Calculated properties

## Au2 La3 Zn4 (C2/m)
r²SCAN results
electrons per atom (filled shells, La 5d): 2.6
band centre from the Fermi level (filled shells, La 5d): -2.18 eV
electrons per atom (filled shells, La 4f): 0.2
band centre from the Fermi level (filled shells, La 4f): -1.55 eV
electrons per atom (filled shells, Au 5d): 9.6
band centre from the Fermi level (filled shells, Au 5d): -4.94 eV

## IrPtZnAl (P4mm)
r²SCAN results
electrons per atom (filled shells, Al 3p): 2.3
band centre from the Fermi level (filled shells, Al 3p): -5.27 eV

## In1 S4 Sb1 (P2/m)
r2SCAN+rVV10 results
electrons per atom (filled shells, S 3p): 4.5
band centre from the valence band top (filled shells, S 3p): -2.27 eV

## Eu2P3N7 (P-421m)
r²SCAN results
electrons per atom (filled shells, N 2p): 4.2
band centre from the Fermi level (filled shells, N 2p): -3.44 eV

## C1 Cr2 Ir1 (R3m)
r²SCAN results
electrons per atom (filled shells, Cr 3d): 5.1
band centre from the Fermi level (filled shells, Cr 3d): -2.85 eV
electrons per atom (filled shells, Ir 5d): 7.8
band centre from the Fermi level (filled shells, Ir 5d): -3.64 eV
electrons per atom (filled shells, C 2p): 3.2
band centre from the Fermi level (filled shells, C 2p): -5.17 eV

## Ir2 Rh5 Zn1 (I4/mmm)
r²SCAN results
electrons per atom (filled shells, Rh 4d): 8.2
band centre from the Fermi level (filled shells, Rh 4d): -2.91 eV
electrons per atom (filled shells, Ir 5d): 7.8
band centre from the Fermi level (filled shells, Ir 5d): -3.86 eV
electrons per atom (filled shells, Zn 3d): 10
band centre from the Fermi level (filled shells, Zn 3d): -7.02 eV

## Ce4GePo3 (I4/mmm)
r2SCAN+rVV10 results
electrons per atom (filled shells, Ce 5d): 2.0
band centre from the Fermi level (filled shells, Ce 5d): -2.71 eV
electrons per atom (filled shells, Ce 4f): 1.2
band centre from the Fermi level (filled shells, Ce 4f): -0.69 eV
electrons per atom (filled shells, Ge 4s): 1.4
band centre from the Fermi level (filled shells, Ge 4s): -7.77 eV

## CsTlGeF6 (P312)
r²SCAN results
electrons per atom (filled shells, Cs 5p): 6.0
band centre from the valence band top (filled shells, Cs 5p): -5.46 eV
electrons per atom (filled shells, Tl 6s): 1.9
band centre from the valence band top (filled shells, Tl 6s): -1.57 eV
electrons per atom (filled shells, Tl 6p): 0.3
band centre from the valence band top (filled shells, Tl 6p): -2.94 eV

## As5 Nb4 Rh5 (I-4)
r²SCAN results
electrons per atom (filled shells, Nb 4d): 4.0
band centre from the valence band top (filled shells, Nb 4d): -2.47 eV
electrons per atom (filled shells, Rh 4d): 8.2
band centre from the valence band top (filled shells, Rh 4d): -3.02 eV
electrons per atom (filled shells, As 4s): 1.6
band centre from the valence band top (filled shells, As 4s): -11.30 eV

## Eu1 O6 Ra2 Sb1 (Fm-3m)
r²SCAN results
electrons per atom (filled shells, Eu 5d): 1.4
band centre from the valence band top (filled shells, Eu 5d): -3.07 eV
electrons per atom (filled shells, Eu 4f): 6.2
band centre from the valence band top (filled shells, Eu 4f): -1.00 eV
electrons per atom (filled shells, Sb 5s): 0.7
band centre from the valence band top (filled shells, Sb 5s): -7.58 eV

## Mn1 O16 P4 Sn3 (Pm)
r2SCAN+U results
electrons per atom (filled shells, Mn 3d): 5.1
band centre from the valence band top (filled shells, Mn 3d): -3.05 eV
electrons per atom (filled shells, Sn 5s): 1.1
band centre from the valence band top (filled shells, Sn 5s): -6.27 eV
electrons per atom (filled shells, Sn 5p): 0.9
band centre from the valence band top (filled shells, Sn 5p): -6.92 eV

## Br6 Ca1 Na1 Tl1 (P-31c)
r2SCAN+rVV10 results
electrons per atom (filled shells, Tl 6s): 1.1
band centre from the valence band top (filled shells, Tl 6s): -5.47 eV
electrons per atom (filled shells, Tl 6p): 1.4
electrons per atom (filled shells, Br 4p): 5.5
band centre from the valence band top (filled shells, Br 4p): -1.16 eV

## Gd1 Rb2 Te4 Y1 (P-3m1)
r2SCAN+rVV10 results
electrons per atom (filled shells, Rb 4p): 6.0
band centre from the valence band top (filled shells, Rb 4p): -11.15 eV
electrons per atom (filled shells, Gd 5d): 1.8
electrons per atom (filled shells, Gd 4f): 7.1
band centre from the valence band top (filled shells, Gd 4f): -5.02 eV
electrons per atom (filled shells, Y 4d): 1.8

## Pd6 V2 Zn1 (Fmmm)
r²SCAN results
electrons per atom (filled shells, V 3d): 3.7
band centre from the Fermi level (filled shells, V 3d): -2.20 eV
electrons per atom (filled shells, Pd 4d): 9.3
band centre from the Fermi level (filled shells, Pd 4d): -3.15 eV
electrons per atom (filled shells, Zn 3d): 10
band centre from the Fermi level (filled shells, Zn 3d): -7.20 eV

## S6 Sb2 Tl2 U1 (P-1)
r2SCAN+rVV10 results
electrons per atom (filled shells, Sb 5s): 1.8
band centre from the valence band top (filled shells, Sb 5s): -8.53 eV
electrons per atom (filled shells, Sb 5p): 2.3
electrons per atom (filled shells, S 3p): 4.5
band centre from the valence band top (filled shells, S 3p): -2.84 eV

## Ce1 Mn1 Rb1 Se3 (Cmcm)
r2SCAN+rVV10 results
electrons per atom (filled shells, Rb 4p): 6.0
band centre from the valence band top (filled shells, Rb 4p): -11.60 eV
electrons per atom (filled shells, Ce 5d): 1.8
electrons per atom (filled shells, Ce 4f): 1.2
band centre from the valence band top (filled shells, Ce 4f): -0.23 eV
electrons per atom (filled shells, Mn 3d): 5.3